{"compound": "a bilayer of α-In2Se3-type In2S3 (fourfold side down) on α-In2Se3-type In2S3 (fourfold side up) in AcBbA BcCaB stacking", "system": "at -2% biaxial strain, sites lettered from the bottom, anions in capitals", "method": "rev-vdW-DF2", "remark": "not checked against measurements; a layer's own planes slip at some shifts, so it may keep its form only by symmetry", "theoretical electronic band gap [eV]": 0.93}
{"compound": "polar orthorhombic (Pca21) ZrO2 with Se on 1.56% of the anion sites", "system": "stress-free, Zr32O63Se cell, uniform polarization reversal through the tetragonal structure", "method": "HSE06 on r2SCAN+rVV10 geometries", "remark": "the tetragonal structure is distorted", "theoretical electronic band gap (at the transition state) [eV]": 4.43}
{"compound": "polar orthorhombic (Pca21) ZrO2 with Er on 6.25% of the cation sites and compensating vacancies on 1.56% of the O sites", "system": "(111) film at 0% biaxial strain, one quasi-random Zr30Er2O63 cell, uniform polarization reversal through the tetragonal structure", "method": "HSE06 on r2SCAN+rVV10 geometries", "remark": "4f levels left out", "theoretical electronic band gap (at the transition state) [eV]": 5.19}
{"compound": "AbA BcB-stacked Janus bilayer MoSSe (Se-Mo-S/S-Mo-Se)", "system": "εxx = εyy = +4%, atomic planes listed from the bottom, A/B/C for anions and a/b/c for cations", "method": "HSE06 on r2SCAN+rVV10 geometries", "remark": "not checked against measurements", "theoretical electronic band gap [eV]": 0.59}
{"compound": "antipolar Pbca phase of Hf0.75Zr0.25O2 with Sc substituted on 6.25% of the cation sites and 1.56% of the O sites vacant for charge compensation", "system": "fully relaxed Hf23Zr7Sc2O63 supercell, one special quasi-random structure", "method": "HSE06 on r2SCAN+rVV10 geometries", "remark": "not checked against measurements", "theoretical electronic band gap (counting any defect levels) [eV]": 5.17}
{"compound": "wurtzite AlN co-doped with Be (4.17% of cation sites) and Si (4.17% of cation sites)", "system": "fully relaxed Al44Be2Si2N48 supercell, one special quasi-random structure", "method": "HSE06 on r2SCAN+rVV10 geometries", "remark": "this method missed its lab check", "theoretical electronic band gap (counting any defect levels) [eV]": 5.53}
{"compound": "Lu-doped m-HfO2 (P21/c), 6.25 cat% Lu, with 1.56% compensating O vacancies", "system": "coherent with the (111) plane of the polar phase at -2% biaxial strain, in its own most stable orientation, one SQS supercell (Hf30Lu2O63)", "method": "HSE06 on r2SCAN+rVV10 geometries", "remark": "not checked against measurements; the monoclinic phase is strongly distorted", "theoretical electronic band gap (counting any defect levels) [eV]": 5.30}
{"compound": "wurtzite GaN co-doped with Ca (25% of cation sites) and Ge (25% of cation sites)", "system": "fully relaxed Ga24Ca12Ge12N48 supercell, one special quasi-random structure", "method": "HSE06 on r2SCAN+rVV10 geometries", "remark": "this method missed its lab check", "theoretical electronic band gap (counting any defect levels) [eV]": 1.90}
{"compound": "(Gd, F)-codoped Pbcn HfO2 with 6.25% of the cations replaced by Gd and 3.12% of the anions by F", "system": "fully relaxed Hf30Gd2O62F2 supercell, one special quasi-random structure", "method": "HSE06 on r2SCAN+rVV10 geometries", "remark": "not checked against measurements; 4f levels left out", "theoretical electronic band gap (counting any defect levels) [eV]": 6.50}
{"compound": "polar orthorhombic HfO2 (space group 29) with cation-site Y at 6.25% and compensating O vacancies on 1.56% of the O sublattice", "system": "Hf30Y2O63 SQS (one configuration), (111) film strained biaxially by -3%, collective polarization reversal, anions crossing the cation planes, Pbcm-mediated", "method": "HSE06 on r2SCAN+rVV10 geometries", "theoretical electronic band gap (at the transition state) [eV]": 4.68}
{"compound": "wurtzite AlN co-doped with Mg (8.33% of cation sites) and Zr (8.33% of cation sites)", "system": "film orientation (0001), biaxial strain +3%, one Al40Mg4Zr4N48 SQS, switching path: uniform, via layered hexagonal", "method": "HSE06 on r2SCAN+rVV10 geometries", "theoretical electronic band gap (at the transition state) [eV]": 2.81}
{"compound": "Ca-doped m-HfO2 (P21/c), 6.25 cat% Ca, with 3.12% compensating O vacancies", "system": "coherent with the (001) plane of the polar phase at +2% biaxial strain, in its own most stable orientation, one SQS supercell (Hf30Ca2O62)", "method": "HSE06 on r2SCAN+rVV10 geometries", "remark": "not checked against measurements", "theoretical electronic band gap (counting any defect levels) [eV]": 5.12}
{"compound": "2L In2Te3 (α-In2Se3 type, fourfold sides outward, AbBcA BaCcB)", "system": "stacking listed bottom to top, anions in uppercase", "method": "rev-vdW-DF2 with spin-orbit coupling", "remark": "not checked against measurements; a layer's own planes slip at some shifts, so it may keep its form only by symmetry", "theoretical electronic band gap [eV]": 0.23}
{"compound": "rock-salt Al0.75Sc0.25N co-doped with 4.17 at.% Zn and 4.17 at.% Si (cation basis)", "system": "fully relaxed Al32Sc12Si2Zn2N48 supercell, one special quasi-random structure", "method": "r2SCAN+rVV10", "remark": "the same calculation in HSE06 missed its lab check", "theoretical electronic band gap (counting any defect levels) [eV]": 1.97}
{"compound": "PtSSe (S-Pt-Se from the bottom) on SnS2 bilayer in AbC BcA stacking", "system": "stacking sequence read from the bottom up, capital letters denote anions, lattice-matched by strain", "method": "optB86b-vdW", "remark": "not checked against measurements", "theoretical electronic band gap [eV]": 0.85}
{"compound": "SnSSe (Se/Sn/S, bottom to top) atop monolayer SnSe2, AbC AcB stacking", "system": "stacking sequence read from the bottom up, capital letters denote anions, lattice-matched by strain", "method": "rev-vdW-DF2 with spin-orbit coupling", "remark": "not checked against measurements", "theoretical electronic band gap [eV]": 0.53}
{"compound": "a bilayer of MoSiGeN4 (N-Si-N-Mo-N-Ge-N from the bottom) on WSi2N4 in AbBcBbA BaAcAaB stacking", "system": "sites lettered from the bottom, anions in capitals, strained to a common lattice", "method": "HSE06 on r2SCAN+rVV10 geometries", "remark": "not checked against measurements", "theoretical electronic band gap [eV]": 1.82}
{"compound": "a 6-layer stack of WS2 in AbA BcB CaC BcB CaC AbA stacking", "system": "sites lettered from the bottom, anions in capitals", "method": "HSE06 on r2SCAN+rVV10 geometries", "remark": "not checked against measurements", "theoretical electronic band gap [eV]": 1.63}
{"compound": "tetragonal (P42/nmc) Hf0.5Zr0.5O2 with La on 12.5% of the cation sites and Mo on 6.25% of the cation sites", "system": "stress-free, one quasi-random Hf13Zr13La4Mo2O64 cell", "method": "HSE06 on r2SCAN+rVV10 geometries", "remark": "not checked against measurements; the tetragonal cell is distorted, and is tetragonal only on average", "theoretical electronic band gap (counting any defect levels) [eV]": 3.67}
{"compound": "polar orthorhombic ZrO2 (space group 29) with cation-site La at 6.25% and compensating O vacancies on 1.56% of the O sublattice", "system": "Zr30La2O63 SQS (one configuration), (001) film strained biaxially by 0%, collective polarization reversal, anions crossing the cation planes, Pbcm-mediated", "method": "HSE06 on r2SCAN+rVV10 geometries", "theoretical electronic band gap (at the transition state) [eV]": 4.83}
{"compound": "P42/nmc-phase Hf0.5Zr0.5O2 with 6.25% Gd and 3.12% Si cation substitution, compensated by vacancies on 1.56% of the O sites", "system": "fully relaxed Zr15Hf14Gd2SiO63 supercell, one special quasi-random structure", "method": "HSE", "remark": "not checked against measurements; 4f levels left out", "theoretical electronic band gap (counting any defect levels) [eV]": 5.79}
{"compound": "polar orthorhombic (Pca21) HfO2 with Sr on 3.12% of the cation sites and W on 3.12% of the cation sites", "system": "fully relaxed Hf30SrWO64 supercell, one special quasi-random structure", "method": "GGA-PBEsol", "remark": "not checked against measurements", "theoretical electronic band gap (counting any defect levels) [eV]": 2.42}
{"compound": "antipolar Pbca phase of ZrO2 with Gd substituted on 12.5% of the cation sites and 3.12% of the O sites vacant for charge compensation", "system": "coherent with the (001) plane of the polar phase at -2% biaxial strain, in its own most stable orientation, one SQS supercell (Zr28Gd4O62)", "method": "GGA-PBEsol", "remark": "not checked against measurements; 4f levels left out", "theoretical electronic band gap (counting any defect levels) [eV]": 3.67}
{"compound": "rock-salt AlN co-doped with 25 at.% Be and 25 at.% Si (cation basis)", "system": "fully relaxed Al24Be12Si12N48 supercell, one special quasi-random structure", "method": "HSE06 on r2SCAN+rVV10 geometries", "remark": "this method missed its lab check", "theoretical electronic band gap (counting any defect levels) [eV]": 4.91}